| Formula | Case | Functional | Mixing energy relative to isostructural VNbAs2Br2 and VTaAs2Br2 sheets [meV per atom] |
|---|---|---|---|
| V2TaNbAs4Br4 | nanosheet | SevenNet-0 (machine-learned potential) | -6.811 |